First-principles data

[ωB97M-V//ωB97X-D3(BJ)] gaseous InBr2(C2H4), name: dibromo(ethylene)indium (remark: not checked against measurements): adiabatic ionization energy = 7.03 eV
[B2GP-PLYP-D3(BJ)//ωB97X-D3(BJ)] gaseous CuH(vtms), name: hydrido(vinyltrimethylsilane)copper (remark: not checked against measurements): adiabatic ionization energy (rearranged cation) = 7.62 eV, EA_adiab = 0.39 eV, E(neutral) − E(anion) at the anion's equilibrium geometry = 0.65 eV
[ωB97M-V//ωB97X-D3(BJ)] gaseous CH3SO2 (remark: not checked against measurements): adiabatic ionization energy = 8.74 eV
[PBE0-D3(BJ)//ωB97X-D3(BJ)] gaseous AlCl3(PH3), name: trichloro(phosphine)aluminium (remark: not checked against measurements; DFT may falsely share the charge between the ion's pieces): IP_ad (cation is a complex of weakly interacting fragments) = 9.83 eV
[r2SCAN-D4//ωB97X-D3(BJ)] gaseous RhI4, name: rhodium tetraiodide (remark: not checked against measurements; a ground state's spin is unsure): adiabatic ionization energy (rearranged cation) = 9.04 eV, EA_adiab = 3.61 eV
[r2SCAN-D4//ωB97X-D3(BJ)] gaseous NHBr2, name: dibromoamine (remark: not checked against measurements): adiabatic ionization energy = 8.98 eV, vertical electron affinity = 0.84 eV, EA_ad (anion is a loosely bound fragment complex) = 2.45 eV, anion VDE (anion is a weakly bound complex of fragments) = 3.80 eV
[PBE0-D3(BJ)//ωB97X-D3(BJ)] gaseous BCl3(PH3), name: trichloro(phosphine)boron (remark: not checked against measurements; DFT may falsely share the charge between the ion's pieces): IP_ad (cation is a complex of weakly interacting fragments) = 9.37 eV
[B2GP-PLYP-D3(BJ)//ωB97X-D3(BJ)] gaseous Co(CO)(NO)(PH3), name: carbonyl(nitrosyl)(phosphine)cobalt (remark: not checked against measurements): adiabatic ionization energy = 6.68 eV, vertical electron affinity = 0.44 eV, EA_adiab = 0.96 eV, E(neutral) − E(anion) at the anion's equilibrium geometry = 1.17 eV
[ωB97M-V//ωB97X-D3(BJ)] gaseous CH3CH2SCH2 (remark: not checked against measurements): adiabatic ionization energy = 6.81 eV
[CCSD(T)//ωB97X-D3(BJ)] gaseous GaClI2, name: chlorodiiodogallium (remark: not checked against measurements): adiabatic ionization energy = 9.63 eV, EA_adiab = 2.03 eV
[ωB97M-V//ωB97X-D3(BJ)] gaseous Co(CO)(NH3), name: ammine(carbonyl)cobalt (remark: not checked against measurements): adiabatic ionization energy = 5.74 eV
[PBE0-D3(BJ)//ωB97X-D3(BJ)] gaseous GaMe2(CH2tBu), name: dimethyl(neopentyl)gallium (remark: not checked against measurements): adiabatic ionization energy = 7.86 eV
[PBE0-D3(BJ)//ωB97X-D3(BJ)] gaseous MeCp, name: methylcyclopentadienyl radical (remark: a ground state's spin is unsure): adiabatic ionization energy = 7.90 eV
[ωB97M-V//ωB97X-D3(BJ)] gaseous Cr(O)HEt, name: ethylhydridooxochromium (remark: not checked against measurements): adiabatic ionization energy (rearranged cation) = 6.23 eV
[B2GP-PLYP-D3(BJ)//ωB97X-D3(BJ)] gaseous NiH(dmap), name: (1-dimethylamino-2-propoxo)hydridonickel (remark: not checked against measurements; spin-contaminated): adiabatic ionization energy = 8.21 eV
[ωB97M-V//ωB97X-D3(BJ)] gaseous C2F5CN, name: pentafluoropropionitrile (remark: not checked against measurements; DFT may falsely share the charge between the ion's pieces): adiabatic ionization energy (the cation is much stretched) = 12.26 eV
[ωB97M-V//ωB97X-D3(BJ)] gaseous NiCl(thf), name: chloro(tetrahydrofuran)nickel (remark: not checked against measurements): adiabatic ionization energy = 7.42 eV
[r2SCAN-D4//ωB97X-D3(BJ)] gaseous ReI5, name: rhenium pentaiodide (remark: not checked against measurements; a ground state's spin is unsure): adiabatic ionization energy (rearranged cation) = 8.09 eV
[ωB97M-V//ωB97X-D3(BJ)] gaseous HOCH2CH2O (remark: not checked against measurements): adiabatic ionization energy (rearranged cation) = 6.44 eV
[ωB97M-V//ωB97X-D3(BJ)] gaseous VO2, name: vanadium dioxide (remark: unsure, as CCSD(T) disagrees; the double hybrid and the other functionals disagree): adiabatic ionization energy = 8.77 eV
[r2SCAN-D4//ωB97X-D3(BJ)] gaseous AlMe2(NMe2), name: (dimethylamido)dimethylaluminium (remark: not checked against measurements): adiabatic ionization energy = 7.51 eV
[r2SCAN-D4//ωB97X-D3(BJ)] gaseous CF, name: carbon monofluoride: adiabatic ionization energy = 9.45 eV
[r2SCAN-D4//ωB97X-D3(BJ)] gaseous SeS2, name: selenium disulfide (remark: not checked against measurements): adiabatic ionization energy (rearranged cation) = 8.79 eV, vertical electron affinity = 2.43 eV, E(neutral) − E(anion) at the anion's equilibrium geometry = 2.62 eV
[ωB97M-V//ωB97X-D3(BJ)] gaseous Ta(vinyl)F3, name: trifluoro(vinyl)tantalum (remark: not checked against measurements): adiabatic ionization energy = 6.92 eV